First-principles data

Calculations on the (110) face of InAuHf (I4/mmm, no. 139) (9.5 Å film) with DFT (r2SCAN) yield a mean density of states in a window of roughly ±0.2 eV centred on E_F of 0.450 states/eV per atom. With DFT (LDA), we obtain for the (11-20) face of GaCdAsS (R3m, no. 160) (8.1 Å film) (remark: doubtful: it includes the strain energy of another functional's geometry) a surface energy γ of 0.69 J/m^2. As measured, undoped C (diamond, Fd-3m) has a band gap of 5.48 eV (298 K). With hybrid DFT (HSE06), we obtain for a Ni substitutional (Ni_C) in cubic diamond (carbon) (1 in 54) (remark: doubtful) a calculated largest spacing between adjacent energy levels near the Fermi level of 1.927 eV, a total spin magnetic moment of the cell of 0.250 μB and a largest single-site spin moment (m_max) of 0.133 μB. With DFT (r2SCAN), we obtain for the (100) face of CuAgMg4 (I422, no. 97) (9.7 Å film) a work function Φ of 3.54 eV. With DFT (PBEsol), we obtain for the (11-20) face of YSr2SbO6 (R-3, no. 148) (8.8 Å film) a valence band maximum below the vacuum level of 5.73 eV. With DFT (PBEsol), we obtain for PtNiBa2Ge6 (Amm2, no. 38) a mean density of states in a window of roughly ±0.4 eV centred on E_F of 0.353 states/eV per atom and a mixing enthalpy with respect to I4mm BaNiGe3 and I4mm BaPtGe3 of -0.435 meV atom⁻¹. With DFT (r2SCAN), we obtain for Ag2CaSiSe4 (I222, no. 23) an orientationally averaged effective hole mass (harmonic average) of 0.334 mₑ. With hybrid DFT (HSE06), we obtain for Al2CuZr (C2/m, no. 12) a mean density of states in a window of roughly ±0.4 eV centred on E_F of 0.234 states/eV per atom. Calculations on a (001) film of Pd6NiAl2 (about 12 Å thick ({110} on the underlying tetragonal axes), with Mg for the outermost Al) with DFT (PBEsol) yield a total magnetic moment per atom of 0.07 μB per atom. Calculations on the (110) face of CuRu2Ti3 (P4/mmm, no. 123) (8.6 Å film) with HSEsol yield a calculated E_gap of 0.00 eV. With DFT (r2SCAN), we obtain for a neutral Ir vacancy in BaIrP (P213) (48-atom cell) an average outward movement of the atoms coordinating the defect site of 0.199 Å and a maximum displacement of a host atom from its unrelaxed position of 0.206 Å. With hybrid DFT (HSE06), we obtain for SnAg2RaSe4 (I222, no. 23) a cell length a of 7.107 Å, a b of 7.779 Å, a unit-cell edge length c of 8.675 Å, a ρ_calc of 6.068 g cm⁻³, an average nearest-neighbor distance of 2.666 Å and a smallest interatomic separation of 2.536 Å. Calculations on the (010) face of GaCuAu4 (Cmmm, no. 65) (10.9 Å film) with DFT (r2SCAN) yield a mean density of states in a window of roughly ±0.2 eV centred on E_F of 0.312 states/eV per atom. Calculations on the (11-20) face of In2CaGe2 (P-3m1, no. 164) (8.9 Å film) with hybrid DFT (HSE06) (remark: doubtful: it includes the strain energy of another functional's geometry) yield a surface energy γ of 0.67 J/m^2. Calculations on the (11-20) face of ScKSe2 (R3m, no. 160) (5.9 Å film) with optB88-vdW (remark: doubtful: it includes the strain energy of another functional's geometry) yield a surface energy γ of 0.71 J/m^2. With DFT (r2SCAN), we obtain for Cu replacing Zn (Cu_Zn) in ZnCaSi (P63/mmc, no. 194) (1 in 8) a mean density of states in a window of roughly ±0.4 eV centred on E_F of 0.174 states/eV per atom. Calculations on Pb substituting for P in Ru2As3P (Pm) (1 in 4) with TM (remark: doubtful: it includes the strain energy of another functional's geometry) yield a ΔE_sub of 2.46 eV. With DFT (r2SCAN), we obtain for the (110) face of Al3Co2Fe (P4/mmm, no. 123) (6.0 Å film) (remark: doubtful) a work function Φ of 4.73 eV. Calculations on the (100) surface of Ba3MgGe2 (Ibam) (11.5 Å film) with DFT (PBEsol) yield a calculated E_gap of 0.00 eV. Calculations on VNaF4 (P21/c, no. 14) with HISS yield a total magnetic moment per atom of 0.33 μB per atom. Calculations on a neutral Ta vacancy defect (Vac_Ta) (next to 1 Ti and 7 W) in W5Ta6Ti (Immm, no. 71) (24-atom cell) with MS1 yield a mean density of states in a window of roughly ±0.4 eV centred on E_F of 0.941 states/eV per atom. Calculations on a neutral Ta vacancy defect (Va_Ta) (site 1 of 5) in VW2Ta5C8 (Cm, no. 8) (48-atom cell) with r²SCAN+SOC yield a mean density of states in a window of roughly ±0.4 eV centred on E_F of 0.323 states/eV per atom. Calculations on EuLi2GeS4 (I-42m, no. 121) with DFT (PBEsol) yield a formation energy of -1.28 eV/atom. Calculations on Pt replacing Pd (Pt_Pd) in Ag3PdHf2 (P4mm, no. 99) (1 in 4) with DFT (PBEsol) yield a mean density of states in a window of roughly ±0.4 eV centred on E_F of 0.405 states/eV per atom.